{"compound": "second transition state in the aqueous cleavage of the Si-H bond of SiH2(CH3)-H (a cluster model of hydrogen-rich SiC or SiCO) by HF2⁻", "system": "3 further explicit waters, etchant at 1 mol/L, associative path; at this point: Si-H breaks and H transfer", "method": "ωB97M-V/SMD//B3LYP-D4", "WBI of the Si–H bond to the leaving group": 0.40, "central Si atomic charge (IAO) [e]": 1.07, "charge of the departing H atom in the intrinsic atomic orbital basis [e]": -0.28}